Simulation summary

crystal	space group	system	observed	functional	EA [eV]
(01-12) VKCs2F6 surface	#166	outermost layer F, subsurface 2 Cs, from the bulk band edges	-	r2SCAN+U	1.92
(0001) PdZnF6 surface	#148	outermost layer a half layer of Zn, subsurface 3 F, from the bulk band edges	-	HSE06	7.73
(101) ZnBa2Se3 surface	#62	outermost layer a half layer of Zn, subsurface 2 Se, from the bulk band edges	-	r2SCAN+rVV10	3.19
(111) Bi2O6Se surface	#68	outermost layer O, subsurface 2 Bi, from the bulk band edges	-	HSE06	3.42
(-113) Ca4GeN4 surface	#2	outermost layer CaN, subsurface Ca3GeN3, from the bulk band edges	-	HSE06	1.23
Sn2WO5	P21/c	(100) surface, ending in O over Sn, from the bulk band edges	-	HSE06	3.27
(101) ordered GaSb0.5P0.5 surface	#122	outermost layer Ga, subsurface P, from the bulk band edges	-	HSE06	3.87
(100) AlTlI4 surface	#14	outermost layer 2 I, subsurface Tl, from the bulk band edges	-	r2SCAN+rVV10	2.74
(0001) Bi2Sr5Te2S6 surface	#164	outermost layer Te, subsurface Bi, from the bulk band edges	-	HSE06	3.97
(001) CdGeP2 chalcopyrite surface	-	outermost layer a half layer of P, subsurface CdGe, from the bulk band edges	CdGeP2 (chalcopyrite, I-42d): electron affinity = 3.98 eV	HSE06	4.04
LiSrN	P42/mmc	(100) surface, ending in half a plane of Sr2N over Li2N, from the bulk band edges	-	HSE06	1.05
(11-1) Be2Ge2AsP3 surface	#5	outermost layer GeP, subsurface BeP, from the bulk band edges	-	HSE06	4.23
(001) Bi2BaF8 surface	#12	outermost layer a half layer of BaF2, subsurface F, from the bulk band edges	-	HSE06	1.65
(111) spinel Sn3N4 surface	#227	outermost layer a half layer of Sn, subsurface Sn and 3 N, from the bulk band edges	-	HSE06	4.40
(11-20) alpha-GaAgO2 surface	-	outermost layer GaAgO2, subsurface GaAgO2, from the bulk band edges	-	r2SCAN	4.34
(010) ordered Hg0.5Cd0.5Se surface	#31	outermost layer CdSe, subsurface CdSe, from the bulk band edges	-	r2SCAN+rVV10	5.63
CdGaSbS	R3m	(11-20) surface, ending in CdGaSbS over CdGaSbS, from the bulk band edges	-	HSE06	4.12
(100) MnNa2P2O7 surface	#2	outermost layer O, subsurface MnO, from the bulk band edges	-	r2SCAN+U	0.63
Ni2ScSbO6	R3	(11-20) surface, ending in O over 2 O, from the bulk band edges	-	r2SCAN+U	4.08
(110) ordered Mg0.5Zn0.5S surface	#26	outermost layer MgZnS2, subsurface MgZnS2, from the bulk band edges	-	HSE06	3.06
CsYP2O7	P21/c	(110) surface, ending in O over CsO and Cs, from the bulk band edges	-	HSE06	0.53
(111) C12H24MgO2 surface	#2	outermost layer H (out of H6C3), subsurface H, H2C (out of H8C5), H6C4 (out of H8C5), H, H5C3 (out of H6C3) and HO, from the bulk band edges	-	r2SCAN+rVV10	0.00
(101) In2CuAgTe4 surface	#82	outermost layer Ag, subsurface Te, from the bulk band edges	-	r2SCAN+rVV10	4.50
(010) Sr2GeSe2S2 surface	#40	outermost layer S, subsurface 2 Se, Ge, Sr, S and 2 Sr, from the bulk band edges	-	r2SCAN+rVV10	5.47
(001) MoCr3La2Sr2O12 surface	#12	outermost layer a half layer of Cr, subsurface O, from the bulk band edges	-	r2SCAN+U	2.38
(001) ordered FeSe1.5S0.5 surface	#6	outermost layer Se, subsurface Fe and Se, from the bulk band edges	-	r2SCAN	4.18
parawollastonite (CaSiO3)	-	(001) face, outermost layer O, subsurface Ca and SiO, from the bulk band edges	-	r2SCAN	0.95
(11-1) TaInSr2O6 surface	#12	outermost layer Sr1.5O1.5 (out of Sr2O2), subsurface O, from the bulk band edges	-	HSE06	-0.40
(100) KNH2SO3 surface	#57	outermost layer O, subsurface S, from the bulk band edges	-	r2SCAN	2.18
(100) orthorhombic CaF2 surface	-	outermost layer F, subsurface F and 2 Ca, from the bulk band edges	-	r2SCAN	0.03
(001) Ca2BN2H surface	#62	outermost layer Ca, subsurface N, from the bulk band edges	-	r2SCAN	1.68
(110) Zn3Sb4O6F6 surface	#217	outermost layer F (out of O2F2), subsurface Zn2F2, from the bulk band edges	-	HSE06	3.82